Simulation summary

rhombohedral TiNa2TeO6 (space group R-3) by DFT (PBEsol) → electron band mass 0.60 m_e
hexagonal Al3AsSb2 (space group P63mc) by r2SCAN meta-GGA → electron band mass 0.14 m_e
monoclinic ordered MgBr0.5I1.5 (space group Pm), free-standing 2D crystal, 1 layer by TASK → electron band mass 0.42 m_e
Fr4Mg2SeS3 (space group Cm) by DFT (PBEsol) → electron band mass 0.22 m_e
Cu2HgGeSSe3 (space group Cm) by HSE12s → electron band mass 0.10 m_e
MoW3Os2Te8 (space group P1) by HSE06 hybrid DFT → electron band mass 0.74 m_e
tetragonal HgCu2SiS4 (space group I-42m) by MGGAC → electron band mass 0.24 m_e
tetragonal GaB4P4Sb (space group I-4) by r2SCAN meta-GGA → electron band mass 0.31 m_e
monoclinic Na5HCl3F (space group Cm) by DFT (PBEsol) → electron band mass 0.72 m_e
Na3BaSr2AsSb2 (space group Amm2) by MS0 → electron band mass 0.31 m_e
monoclinic Ba2GeO2Te2 (space group P21/m) by DFT-LDA → electron band mass 0.23 m_e
Pb4SnS3Se2 (space group Imm2) by HISS+SOC (remark: doubtful: the gap is so narrow that the bands may be inverted) → electron band mass 0.07 m_e
tetragonal CdBeSi2P4 (space group I-4) by r2SCAN meta-GGA → electron band mass 0.34 m_e
Ca2TeCl2 (space group P-3m1) by r2SCAN meta-GGA → electron band mass 0.55 m_e
orthorhombic ordered Sc0.5In0.5N (space group Pmma) by vdW-DF-cx → electron band mass 0.35 m_e
orthorhombic CdPb3SeTe3 (space group Amm2) by HISS → electron band mass 0.20 m_e
tetragonal AlLiS2 (space group I-42d) by DFT (PBEsol) → electron band mass 0.43 m_e
Li2TlAsSe4 (space group I-42m) by DFT (PBEsol) → electron band mass 0.71 m_e
monoclinic SrBa2STeSe (space group Pm) by DFT (PBEsol) (remark: doubtful) → electron band mass 0.38 m_e
tetragonal CdRb2Cl2Br2 (space group I4/mmm) by BEEF-vdW → electron band mass 0.46 m_e
Tl4C2Se5S (space group P1) by r2SCAN meta-GGA (remark: doubtful) → electron band mass 1.45 m_e
monoclinic ZrSn2F8 (space group C2/m) by rVV10 (remark: doubtful) → electron band mass 1.20 m_e
NiO2 (space group P63mc), sheet, 2 layers by r2SCAN+D3(BJ) → electron band mass 0.88 m_e
Ba2PbF6 (space group Immm) by DFT (PBEsol) → electron band mass 0.95 m_e
monoclinic Zr2Hf3S4Se6 (space group Cm), free-standing 2D crystal, 2 layers by r2SCAN+D3(BJ) (remark: doubtful) → electron band mass 0.41 m_e
Cs2PbCl6 (space group P-3m1) by DFT-LDA → electron band mass 0.67 m_e
RbLiSnCl6 (space group P312) by DFT (PBEsol) → electron band mass 0.97 m_e
tetragonal K2CsAsO4 (space group I-42m) by HSE03 → electron band mass 0.43 m_e
orthorhombic In2ZnSe2S2 (space group Cmm2) by r2SCAN meta-GGA → electron band mass 0.17 m_e
monoclinic Al3GaY3N7 (space group Cm) by DFT (PBEsol) → electron band mass 0.29 m_e
monoclinic Pd2K2RbCsTe4 (space group C2) by HSE06 hybrid DFT (remark: doubtful) → electron band mass 0.44 m_e
monoclinic ordered GaSe0.5S0.5 (space group P2/m), free-standing 2D crystal, 2 layers by DFT-LDA → electron band mass 0.18 m_e